First-principles data

* magnesium telluride in Pmmn, (010) slab, 7.0 Å thick film: GGA-PBEsol conduction band minimum below the vacuum level 3.45 eV
* Ba2TiMoO6 in Fm-3m, neutral Mo vacancy, 40-atom cell: GGA-PBEsol (remark: doubtful) density of states within about 0.4 eV of the Fermi energy 0.114 states/eV per atom
* CaMg5La2 in I4/mmm, (100) surface, 12.4 Å film: r2SCAN+SOC work function 3.13 eV
* nickel monosilicide in Pmmn, aluminum replacing silicon (Al$_\text{Si}$), Al doping level: 12.5%: r²SCAN lattice parameter a 2.938 angstrom, lattice parameter b 3.286 angstrom, lattice parameter c 4.719 angstrom, mean dopant–neighbour distance over the 6 closest atoms 2.411 angstrom, relative change in volume per atom 0.767 %
* NpPd$_{2}$Si$_{2}$ in I4/mmm: GGA-PBEsol (remark: not the ground state) density of states within about 0.4 eV of the Fermi energy 1.648 states/eV per atom, spin polarization ratio near the Fermi energy 61.50 %, maximum local spin moment 3.420 μ_B
* BaNb$_{6}$AgO$_{9}$ in Pmm2, middle impurity pair: r2SCAN+D3(BJ) density of states within about 0.4 eV of the Fermi energy 0.261 states/eV per atom, defect pairing energy (negative when pairing is favourable) -0.195 eV
* CsHf$_{2}$Br$_{9}$ in P2/c, sulfur replacing bromine (S$_\text{Br}$) (site 2 of 5), on 1 of 36 sublattice sites: r²SCAN energy of substitution 2.36 eV
* Sc4CSe3 in Cmmm, V substituting for Sc (12-fold site), 1 in 16: PBEsol+DMFT maximum long-time d-shell magnetic moment in the paramagnetic phase 2.127 μ_B, highest instantaneous on-site magnetic moment of the d electrons 2.601 μ_B
* MgCd4Hg3S8 in P3m1, Sb substituting for Hg (site 3 of 3), 1 in 9: HSE computed electronic gap between occupied and empty levels 0.000 eV
* NbW3Mo8 in Cmmm, (010) surface, 14.1 Å film: GGA-PBEsol density of states within about 0.2 eV of the Fermi energy 0.732 states/eV per atom
* PtNiGa in C2/m, (110) slab, 10.2 Å thick film: GGA-PBEsol density of states within about 0.2 eV of the Fermi energy 0.614 states/eV per atom
* Cu$_{3}$Zn in P6$_{3}$/mmc: GGA-PBEsol V/N 11.8 Å³ per atom
* Ta$_{3}$Nb$_{2}$V$_{2}$N$_{7}$ in P3m1: HSE computed electronic gap between occupied and empty levels 0.000 eV
* Co2PtNi2 in I4/mmm, (110) surface, 3.6 Å film: GGA-PBEsol spin polarization ratio near the Fermi energy -63.75 %, maximum local spin moment 1.877 μ_B
* cadmium(II) selenide in Pmmn, (100) slab, 8.6 Å thick film: HSE computed minimum direct energy gap 2.236 eV [experiment: bulk CdSe (P63mc): band gap 1.74 eV (300 K)]
* BeAg2GeO4 in I-4, Mg substituting for Ag (site 2 of 2), 1 in 8: GGA-PBEsol computed width of the largest electronic gap close to E$_{F}$ 0.343 eV, computed electronic gap between occupied and empty levels 0.000 eV
* TiNb$_{3}$Ir$_{4}$Co$_{4}$ in Imm2: r²SCAN density of states within about 0.4 eV of the Fermi energy 0.675 states/eV per atom, ΔE$_{mix}$ vs. P63/mmc NbIrCo and P63/mmc TiIrCo -5.458 meV atom⁻¹
* face-centered cubic cobalt metal, tungsten on a lattice site (W$_\text{Co}$), on 1 of 27 sublattice sites: r2SCAN+rVV10 energy of substitution 1.43 eV
* SrAg$_{5}$In in I$\bar{4}$m2: SevenNet-0 (machine-learned potential) elastic stiffness constant C$_{44}$ 15.46 GPa, polycrystalline Poisson's ratio ν (Hill average) 0.377, longitudinal sound velocity v$_{l}$ (polycrystalline) 3.207 km/s, polycrystalline shear wave velocity 1.423 km/s, elastic Debye temperature θ$_{D}$ 170.8 K
* Sc$_{3}$Ge$_{2}$ in R$\bar{3}$, titanium replacing scandium (Ti$_\text{Sc}$) (13-fold site), on 1 of 18 sublattice sites: HSE energy of substitution 0.74 eV
* ordered Hf$_{0.75}$Zr$_{0.25}$Se$_{3}$ in Cm: PET-MAD-S 1.6 (machine-learned potential) (remark: doubtful: it includes the strain energy of another functional's geometry) ΔE$_{mix}$ vs. P21/m HfSe$_{3}$ and P21/m ZrSe$_{3}$ -1.053 meV atom⁻¹
* AuSbTe$_{2}$ in Cmmm, bismuth replacing tellurium (Bi$_\text{Te}$), on 1 of 16 sublattice sites: optB88-vdW density of states within about 0.4 eV of the Fermi energy 0.489 states/eV per atom
* monoclinic Ba$_{2}$BiSbO$_{6}$, (010) slab, 9.0 Å thick film: HSE mean distance to the closest neighbouring atom 2.137 angstrom, film thickness t from the outermost nuclear positions 8.361 angstrom, shortest nearest-neighbor distance 1.913 angstrom
* TaNb$_{2}$WC$_{3}$ in R3m, neutral tantalum vacancy (V$_\text{Ta}$), 28-atom supercell, elemental reference states: r²SCAN formation energy 4.00 eV